Within r2SCAN ΔSCF on HSE06 geometries, a Si atom (bonded to 1 H at 1.49 Å, 2 Si at 2.35 Å and 1 Ge at 2.40 Å; bonded to the added H; 1.5 Å into the Si0.75Ge0.25 from the Si0.75Ge0.25/SiO2 interface at the channel's upper face) at a Si vacancy with added H (charge -1; 2.6 Å into the Si0.75Ge0.25 from the Si0.75Ge0.25/SiO2 interface at the channel's upper face) in a stack of HfO2/SiO2 on Si0.75Ge0.25(001) strained to Si (remark: atoms' shifts narrowly missed their lab check; one small model of the interface; the alloy is an ordered stand-in; the frozen core made Si's shifts 12% too large in test molecules) is found to have a Si 2p binding energy shift referenced to the average in the interior of defect-free Si0.75Ge0.25 of -0.36 eV.
The Si(As)-Si(B) complex in c-boron arsenide (charge 0, atom: Si with 3 B at 2.01 Å and 1 Si at 2.24 Å, part of the defect) was studied in HSE06 ΔSCF on r2SCAN geometries (remark: such values missed their lab check; one k-point can split like atoms by about 0.3 eV; the frozen core may make Si's shifts 10 to 20% too large), where its Si 2p XPS chemical shift vs. Si on the B site (q = +1) equals -2.04 eV.
A Si atom (bonded to 3 N at 1.77 to 1.85 Å; 0.0 Å from the defect's centre; 5.2 Å into the amorphous Si3N4 from the interface at the N face (000-1) of GaN) at a Si dangling bond (backed by three N) (charge -1; 5.2 Å into the amorphous Si3N4 from the interface at the N face (000-1) of GaN) in a stack of GaN capped with Si3N4 on its polar surfaces was studied in HSE06 ΔSCF (remark: atoms' shifts narrowly missed their lab check; one small model of the interface; the frozen core made Si's shifts 12% too large in test molecules), where its Si 2p chemical shift relative to the same atom in the absence of the defect equals -1.85 eV.
Within r2SCAN ΔSCF on HSE06 geometries, a Si atom (bonded to 4 O at 1.57 to 1.77 Å; 2.7 Å from the defect's centre; 5.1 Å into the amorphous SiO2 from the interface) at an O vacancy with added H (charge +3; 4.6 Å into the amorphous SiO2 from the interface) in a stack of simulation model 2 of a non-crystalline SiO2 layer over non-crystalline InGaZnO4 (remark: atoms' shifts narrowly missed their lab check; one small model of the interface; includes a wider rearrangement of the stack; atoms move off their sites; the passivant doesn't stay bonded at the defect; the frozen core made Si's shifts 12% too large in test molecules) is found to have a Si 2p core-electron binding energy shift (ΔCEBE), zeroed at the interior average of the amorphous SiO2 film without the defect of 2.22 eV.
Within HSE06 ΔSCF, a Si atom (bonded to 3 C at 1.90 to 1.96 Å and 1 Si at 2.49 Å; 1.9 Å from the defect's centre; 6.4 Å into the 4H-SiC from the interface at the C face (000-1) of 4H-SiC) at a C vacancy (charge -2; 6.4 Å into the 4H-SiC from the interface at the Si face (0001) of 4H-SiC) in a stack of SiO2 on polar 4H-SiC surfaces (remark: atoms' shifts narrowly missed their lab check; one small model of the interface; the frozen core made Si's shifts 12% too large in test molecules) is found to have a Si 2p chemical shift relative to the same atom in the absence of the defect of -1.79 eV.
A Si atom (bonded to 4 O at 1.62 to 1.66 Å; 2.7 Å from the defect's centre; 4.4 Å into the amorphous SiO2 from the interface) at an O vacancy (charge +2; 6.2 Å into the amorphous SiO2 from the interface) in a stack of amorphous SiO2 with a monoclinic HfO2(001) overlayer was studied in HSE06 ΔSCF (remark: atoms' shifts narrowly missed their lab check; one small model of the interface; includes a wider rearrangement of the stack; atoms move off their sites; the frozen core made Si's shifts 12% too large in test molecules; not converged with the cell's size), where its Si 2p core-electron binding energy shift (ΔCEBE), zeroed at the interior average of the amorphous SiO2 film without the defect equals 1.00 eV.
Within HSE06 ΔSCF, a Si atom (bonded to 1 P at 2.29 Å and 3 Si at 2.34 to 2.41 Å; bonded to the added P; 1.9 Å into the Si from the interface) at a Si dangling bond (backed by three Si, a model of the Pb1 centre) with P in place of the Si (charge 0; 0.6 Å into the Si from the interface) in a stack of SiO2 on Si(001) (remark: atoms' shifts narrowly missed their lab check; one small model of the interface; the frozen core made Si's shifts 12% too large in test molecules) is found to have a Si 2p core-level shift relative to the mean binding energy inside defect-free Si of 0.32 eV.
The Cl(C)-O(i) complex in 4H-silicon carbide (4H polytype, charge -1, on the C site with 4 Si at 1.89 Å, atom: Si with 3 C at 1.86 Å, 1 Cl at 2.31 Å and 2 Si at 2.45 to 2.46 Å, 2.3 Å from the defect) was studied in PBEsol ΔSCF on r2SCAN geometries (remark: such values missed their lab check; the frozen core may make Si's shifts 10 to 20% too large), where its Si 2p XPS chemical shift vs. the equivalent site in the defect-free crystal equals -1.36 eV and its Si 2p XPS chemical shift vs. the mean of all silicon sites in the defect-free crystal equals -1.34 eV.